First-principles data

Calculations on EtOH adsorbed on hydroxylated α-Al2O3(0001), with 5.1 terminal OH and 5.1 bridging OH per nm² (coverage 0.73 per nm², intact) with r2SCAN+rVV10 (remark: a bond of the surface opens) yield a shortest bond from adsorbate O to surface Al of 1.99 Å, a shortest H-bond length, O-H···O, measured from the adsorbate's H to the acceptor O of 1.91 Å, a largest O-H bond length change, adsorbed minus free molecule of 0.028 Å and a largest C-O bond length change, adsorbed minus free molecule of 0.025 Å.
With rev-vdW-DF2, we obtain for atomic O adsorbed on Al/Cu-terminated θ-CuAl2(101) a shortest O–Al bond length between adsorbate and surface of 1.80 Å.